At the r²SCAN ΔSCF on r²SCAN+rVV10 geometries level, an O atom (in C6H15HfO3; bonded to C and Hf; one of 3 alike) of the adsorbed product of the step O-H* + Hf(OEt)4 → O-Hf(OEt)3* + EtOH on α-cristobalite SiO2(101) with 4.9 Q³ silanols/nm² (at a coverage of 0.61/nm²) (remark: its lab check passed, but had no case like this; the product may have lower forms) shows a core-level O 1s binding energy (from the vacuum level of the adsorbate-free surface, calibrated to one measured line) of 536.62 eV, a core-level O 1s binding-energy shift (relative to the substrate's own line) of -1.35 eV, an initial-state part of the O 1s shift (relative to the substrate's own line) of -0.83 eV and a final-state (screening) part of the O 1s shift (relative to the substrate's own line) of -0.52 eV.

According to r2SCAN, Si (Fd-3m) with B on 0.463% of the Si sites (2.3×10²⁰ cm⁻³) (periodic array of neutral dopants, at the undoped r2SCAN lattice) (remark: not checked against measurements) has a calculated change in the band gap from the dopants' lattice strain alone of -0.007 eV.

According to LAK on r²SCAN geometries, an O atom (bonded to 1 In and 2 Ga; 3.40 Å from the defect) at an O vacancy (charge 0; the missing O was bonded to 3 Ga; nearest metals Ga at 1.5 Å, Ga at 1.7 Å, Ga at 2.6 Å, Ga at 3.4 Å and Zn at 3.4 Å) in amorphous In-Ga-Zn-O (In:Ga:Zn = 1:2:1) (remark: such values missed their lab check; a learned potential made the glass) has a quadrupole coupling C_Q of ¹⁷O of 4.81 MHz.

At the r²SCAN+rVV10 level, the band of the Mo-O stretch of O bonded to Al and Mo (mixed with the bend of OH bonded to two Al; one mode per cell) at the reacting site after the step O-H* + MoCl5 → O-MoCl4* + HCl on hydroxylated α-Al2O3(0001) surface with 15.3 bridging OH groups per nm² (cell area 1.4 nm²) (remark: such values missed their lab check in r2SCAN+rVV10; the product may have lower forms) shows a harmonic wavenumber of 920 cm-1.

According to scalar-relativistic r²SCAN, an isolated S⁰–Nb⁰ atom pair (lowest-lying state found, unrestricted orbitals) has an expectation value of S² (0.5 Å apart) of 0.75, an expectation value of S² (0.6 Å apart) of 0.75, an expectation value of S² (0.7 Å apart) of 0.75, an expectation value of S² (0.8 Å apart) of 0.76, an expectation value of S² (0.9 Å apart) of 0.75 and an expectation value of S² (1 Å apart) of 0.75.

According to r2SCAN, C on Si's site next to interstitial H in β-Si3N4 (P63/m) (net spin 1 μB at charge -2 and 0 μB at charge -3, in a metastable form at charge -3) (remark: it has rearranged away from the named sites; one charge is never the lowest (negative U)) has a mass-weighted displacement ΔQ between the charge states (-2/-3) of 2.20 amu^½ Å and a largest displacement of an atom between the charge states (-2/-3) of 0.32 Å.

According to scalar-relativistic CCSD(T), an isolated Co⁰–Ni⁰ atom pair (lowest potential curve found, separated-atom asymptote set to zero) (remark: not checked against measurements) has an interaction energy (0.25 Å apart) of 8060.3 eV, an interaction energy (0.3 Å apart) of 5211.2 eV, an interaction energy (0.35 Å apart) of 3555.7 eV, an interaction energy (0.4 Å apart) of 2476.1 eV, an interaction energy (0.45 Å apart) of 1691.3 eV and an interaction energy (0.5 Å apart) of 1176.7 eV.

According to ωB97X-D3(BJ), gaseous WCp2H⁻ (singlet, anion of: bis(cyclopentadienyl)hydridotungsten) has a shortest W-C distance (center to ligand) of 2.224 Å, a longest W-C distance (center to ligand) of 2.299 Å, a W-H distance (center to ligand) of 1.750 Å, a Cp-W-Cp angle of 153 degrees and a Cp-W-H angle of 104 degrees.

At the ωB97M-V//ωB97X-D3(BJ) level, the gas-phase ion-pair formation e⁻ + HfF3Cl → HfF3⁺ + Cl⁻ + e⁻ (remark: not checked against measurements) shows a thermochemical threshold energy at 0 K of 9.74 eV.

At the DD-PBE0 on HSE06 geometries level, a substitutional Mg impurity in diamond (carbon) (charge +1, spin 3/2, about Td symmetry, nucleus: C with 4 C at 1.54 to 1.55 Å, 2.54 Å from the atom with the most spin, mean of 12 alike) shows an isotropic ¹³C hyperfine coupling a of 2.23 MHz, an axial ¹³C hyperfine coupling b (A∥ = a + 2b) of -0.38 MHz and a net spin on the atom (in its Voronoi cell) of 0.011 electrons.

At the transition-state theory on r²SCAN+rVV10 level, the reaction C3H7Si* → C3H7* + Si* at a full inhibitor layer of trichloro(propyl)silane (bound by Si(nPr)Cl3 → SiC3H7* + 3 Cl*; 2.0 per nm²) on clean Mo(110) (1.54 nm² supercell) (remark: this method missed its lab check on layers' densities and losses; other bonds change too) shows a Arrhenius activation energy of the forward reaction (250 °C) of 2.01 eV, a log10 of the prefactor of the forward reaction in s⁻¹ (250 °C) of 13.3, a log10 of the rate constant of the forward reaction in s⁻¹ (250 °C) of -6.0 and a log10 of the forward rate per site in s⁻¹, ignoring the reverse reaction (250 °C) of -6.0.

At the RPBE on rescaled r²SCAN geometries level, the P-S pair (P on Cu's site and S on Cu's site) in Cu (Fm-3m) (108-site supercell) (remark: the same calculation in r2SCAN missed its lab check on indium's pairs in Cu and Ag; the two sharing one site, which wasn't tried, may be lower) shows a binding energy (of the most stable configuration found, positive if they attract) of 0.161 eV.

According to r2SCAN, Ag at the Cu/TaN coincidence phase boundary, (111) plane of Cu against the Ta-terminated (0001) plane of WC-type TaN (one solute atom per 0.66 nm², with TaN strained -0.6% and -0.6% to fit a 4:3 surface-cell match at 30° rotation) (remark: not checked against measurements; an idealized interface, with no sites tried inside the TaN; the host has moments that may be an artifact; the conductor would break within itself first) has a free-surface segregation energy from a substitutional site in bulk Cu (negative if bound) (solute on the TaN fracture surface) of -0.91 eV.

According to r²SCAN+rVV10, a surface Al atom (bonded to 6 Ni and 2 Al, and to N of the adsorbate; 0.2 Å above the adsorbate-free surface's top heavy atom) beside intact adsorbed NH3 on bare NiAl(110) (coverage 1.08 per nm²) has a shortest bond length Al-Ni of 2.51 Å, a longest bond length Al-Ni of 2.67 Å, a shortest bond length Al-Al of 2.88 Å, a longest bond length Al-Al of 2.89 Å and a bond length Al-N (to the adsorbate) of 2.07 Å.

According to scalar-relativistic MP2, an isolated pair of neutral Se and Hg atoms (lowest electronic state found, head-on collision, by centre-of-mass energy) (remark: not checked against measurements) has a distance of closest approach (at 1 eV) of 2.019 Å, a distance of closest approach (at 3 eV) of 1.877 Å, a distance of closest approach (at 10 eV) of 1.668 Å, a distance of closest approach (at 30 eV) of 1.440 Å, a distance of closest approach (at 100 eV) of 1.175 Å and a distance of closest approach (at 300 eV) of 0.942 Å.

According to PW6B95-D3(BJ)//ωB97X-D3(BJ), the gas-phase protolysis Ir(EtCp)(chd) + HCOOH → Ir(HCOO)(chd) + EtCpH (EtCpH: 1-ethylcyclopentadiene, chd: 1,3-cyclohexadiene) (remark: the same calculation in ωB97M-V missed its lab check on activation energies) has an activation enthalpy at 298 K (from separated reactants, singlet path) of 144.2 kJ/mol.